DFT results

OH-terminated amorphous SiO2 (4.1 OH nm⁻²), reaction O-H* + CoCp2 → O-Co(C5H5)* + CpH (CoCp2 = bis(cyclopentadienyl)cobalt) at a full inhibitor layer of bis(dimethylamino)dimethylsilane (bound by SiMe2(NMe2)2 + H* → SiC4H12N* + C2H7N; 2.1 per nm²), 1.45 nm² cell, gas at 10 Pa
functional: transition-state theory on optB88-vdW//r2SCAN+rVV10
remark: not checked against measurements; one patch of a glass that a learned potential made; the slab has a lower form; with estimated vibrations
Arrhenius activation energy at 250 °C, relative to the adsorbed state: 2.49 eV
decadic logarithm of the rate coefficient in s⁻¹ for reaction out of the adsorbed state at 250 °C: -12.7
log10(k_rev/s⁻¹) at 250 °C: 0.0
−k_B d ln k_des/d(1/T) of the gaseous product at 250 °C: 0.69 eV
log10 of the first-order rate constant for desorption of the gaseous product in s⁻¹ at 250 °C: 12.1
log10 of the reactive uptake coefficient at 250 °C: -20.6

amorphous Si3N4 film surface with NH2 and NH site densities of 4.3 and 4.3 nm⁻², respectively, reaction N-H* + MoCl5 → N-MoCl4* + HCl at a full inhibitor layer of methanesulfonic acid (bound by MeSO3H + NH2* → CH3SO3* + NH3; 3.4 per nm²), less one molecule per cell,, 1.16 nm² cell, gas at 10 Pa
functional: transition-state theory on HSE06-D3(BJ)//r2SCAN+rVV10
remark: not checked against measurements; its edge-sharing tetrahedra may be unusually reactive; one patch of a glass that a learned potential made; the slab has a lower form; with estimated vibrations
Arrhenius activation energy at 400 °C, relative to the adsorbed state: 0.50 eV
decadic logarithm of the rate coefficient in s⁻¹ for reaction out of the adsorbed state at 400 °C: 9.4
log10(k_rev/s⁻¹) at 400 °C: 9.1
−k_B d ln k_des/d(1/T) of the gaseous product at 400 °C: 1.15 eV
log10 of the first-order rate constant for desorption of the gaseous product in s⁻¹ at 400 °C: 7.4
log10 of the reactive uptake coefficient at 400 °C: -2.3

clean ruthenium (0001) surface, reaction Ru(EtCp)2 → C14H17Ru* + H* (by C-H scission; Ru(EtCp)2 = bis(ethylcyclopentadienyl)ruthenium) at a full inhibitor layer of acetylacetone (enol) (bound by Hacac → C5H7O2* + ½ H2; 2.5 per nm²), less one molecule per cell,, 1.57 nm² cell, gas at 10 Pa
functional: transition-state theory on r2SCAN+rVV10
remark: not checked against measurements; with estimated vibrations
Arrhenius activation energy at 250 °C, relative to the adsorbed state: 0.36 eV
log₁₀ of the Arrhenius prefactor for the surface reaction starting from the adsorbed state, in s⁻¹, at 250 °C: 12.8
decadic logarithm of the rate coefficient in s⁻¹ for reaction out of the adsorbed state at 250 °C: 9.3
log10(k_rev/s⁻¹) at 250 °C: 6.5
log10 of the reactive uptake coefficient at 250 °C: -0.1